Calculated properties

P bound to a monovacancy in Mo (Im-3m, cubic) (P next to 14 Mo) was studied in DFT (r2SCAN), where its minimum P-Mo distance equals 2.72 Å and its P offset from the closest perfect-lattice Mo position (a vacancy) equals 0.00 Å.